{"formula": "InGaZnO₄ (amorphous, low density, 4.75 g/cm³)", "case": "O vacancy (charge +1; the missing O was bonded to 2 In and 1 Ga; nearest metals In at 1.6 Å, Ga at 1.9 Å, Zn at 2.5 Å, In at 2.8 Å and Ga at 3.0 Å)", "xc": "r²SCAN", "remark": "not checked against measurements; a learned potential made the glass; this form is never the stable one in HSE06", "standard deviation σ of the entire In, Ga and H hyperfine pattern in ESR [mT]": 192.7, "standard deviation σ of the entire In, Ga and H hyperfine pattern in ESR after removing the nucleus with the largest contribution [mT]": 18.5, "PR_spin (fraction of cell, ≈170 atoms)": 0.056}
{"formula": "amorphous indium gallium zinc oxide with an atomic ratio of In:Ga:Zn = 1:3:6", "case": "O vacancy (charge +1; the missing O was bonded to 2 Ga and 1 Zn; nearest metals Ga at 1.7 Å, Zn at 2.6 Å, Zn at 3.1 Å, Ga at 3.2 Å and Zn at 3.5 Å)", "xc": "LAK on r²SCAN geometries", "remark": "not checked against measurements; a learned potential made the glass; this form is never the stable one in HSE06", "standard deviation σ of the entire In, Ga and H hyperfine pattern in ESR [mT]": 138.7, "standard deviation σ of the entire In, Ga and H hyperfine pattern in ESR after removing the nucleus with the largest contribution [mT]": 23.4, "PR_spin (fraction of cell, ≈150 atoms)": 0.025}